First-principles data

When the (0001) Al4 Ir2 Mn1 surface [R-3m, #166] (6.7 Å film) is calculated with rev-vdW-DF2, the work function is 4.23 eV.